Compound	Symmetry	Case	Functional	Remark	Defect formation energy [eV]
In6P3AsSb2	Pm	neutral In vacancy (site 4 of 6), 24-atom cell, from the pure elements	r2SCAN meta-GGA	-	3.3
tetragonal Mg$_2$LaSi$_2$	P4/mmm	neutral Si vacancy (VSi), 40-atom cell, from the pure elements	HSE06 hybrid DFT	doubtful: it includes the strain energy of another functional's geometry	1.3
TiNi9Sb2	P4/mmm	neutral Ni vacancy (site 3 of 4), 48-atom cell, from the pure elements	HSE06 hybrid DFT	doubtful: it includes the strain energy of another functional's geometry	0.7
tetragonal LaMnSiN	P4/nmm	neutral B at an interstitial site (B$_{i}$), 32-atom cell, from the pure elements	SevenNet-l3i5 (machine-learned potential)	-	0.2
rhombohedral Mg$_2$Pb$_2$SnS$_5$	R3m	neutral Pb vacancy (VPb) (site 1 of 2), 30-atom cell, from the pure elements	GGA-PBEsol	-	1.3
tetragonal Cs$_2$TeCl$_4$Br$_2$	I4/mmm	neutral Br-on-Cl antisite defect (BrCl), 36-atom cell, from the pure elements	r²SCAN+D4	-	0.3
CaRu2P2	I4/mmm	neutral C interstitial, 25-atom cell, from the pure elements	optB88-vdW	doubtful: it includes the strain energy of another functional's geometry	2.0
tetragonal Sr$_2$GeO$_4$	I4/mmm	neutral O vacancy (VO) (next to 2 Ge), 35-atom cell, from the pure elements	r2SCAN meta-GGA	-	5.1
NaN3	R-3m	neutral Na vacancy, 32-atom cell, N-rich	GGA-PBEsol	-	3.3
triclinic In$_4$Ga$_4$As$_3$Sb$_5$	P1	neutral Ga vacancy (VGa) (site 3 of 4), 32-atom cell, from the pure elements	MACE-MPA-0 (machine-learned potential)	-	1.3
IrPdNi₂Si₂	#99	neutral Pd-on-Ir antisite (Pd_Ir), 24-site supercell, all Δμ = 0 relative to the elemental phases	HSE06 hybrid DFT	doubtful: it includes the strain energy of another functional's geometry	-0.8
cubic TaNb$_6$In	Pm$\bar{3}$	neutral N at an interstitial site (N$_{i}$), 32-atom cell, from the pure elements	HSE06 hybrid DFT	doubtful: it includes the strain energy of another functional's geometry	-1.4
cubic Pd$_3$Sn$_2$S$_2$	I2$_1$3	neutral Sn vacancy (VSn), 28-atom cell, from the pure elements	PET-OMat-S (machine-learned potential)	-	1.3
ZrTiTa2Si8	Amm2	neutral H interstitial, 36-atom cell, from the pure elements	r²SCAN+SOC	doubtful: it includes the strain energy of another functional's geometry	1.3
La2Cu6P3	P31m	neutral P-on-Cu antisite (7-fold site), 33-atom cell, from the pure elements	PET-MAD-S 1.6 (machine-learned potential)	-	0.7
Ta₂WCN₂	#156	neutral Ta-on-W antisite (Ta_W), 24-site supercell, all Δμ = 0 relative to the elemental phases	GGA-PBEsol	-	-0.9
monoclinic Sn$_5$Ge$_6$C	Cm	neutral C self-interstitial (C$_{i}$), 36-atom cell, from the pure elements	optB88-vdW	doubtful: it includes the strain energy of another functional's geometry	1.4
orthorhombic Hf$_2$Ir$_5$Pt	Pbam	neutral Ir vacancy (VIr) (site 3 of 3), 32-atom cell, from the pure elements	r²SCAN+SOC	doubtful: it includes the strain energy of another functional's geometry	2.9
tetragonal Mg$_2$Rh$_4$SnGe	P4/mmm	neutral C at an interstitial site (C$_{i}$), 32-atom cell, from the pure elements	HSE06 hybrid DFT	doubtful: it includes the strain energy of another functional's geometry	3.7
tetragonal ScHf$_2$Zr$_4$Ti	P4/mmm	neutral Ti-on-Sc antisite defect (TiSc), 32-atom cell, from the pure elements	r2SCAN meta-GGA	-	0.1
tetragonal Ti$_3$TaRu$_2$	P4/mmm	neutral Ti vacancy (VTi) (8-fold site), 24-atom cell, from the pure elements	r²SCAN+SOC	-	4.2
tetragonal Na$_2$MnSnSe$_4$	I$\bar{4}$	neutral Na vacancy (VNa) (site 2 of 2), 32-atom cell, from the pure elements	DFT-LDA	doubtful: it includes the strain energy of another functional's geometry	2.7
W3Ru3Pt2	Pmmm	neutral Ru-on-W antisite (next to 4 Pt, 4 Ru and 4 W), 32-atom cell, from the pure elements	GGA-PBEsol	-	0.0
cubic Li$_2$CaGe	Fm$\bar{3}$m	neutral Li vacancy (VLi), 64-atom cell, from the pure elements	PET-MAD-S 1.6 (machine-learned potential)	-	-0.2